First-principles data

According to HSE06, KLiNpBr6 [P-31c, #163] has a calculated VBM–CBM gap of 3.2 eV.
At the HSE06 level, Y7CoI12 [R-3, #148] shows a calculated VBM–CBM gap of 0.7 eV.
At the HSE06 level, (NH4)3Ta2(NH)3Cl7 [Cmcm, #63] shows a calculated VBM–CBM gap of 3.3 eV.
According to r2SCAN, Y2AuO4 [I4/mmm] has a calculated VBM–CBM gap of 0.0 eV.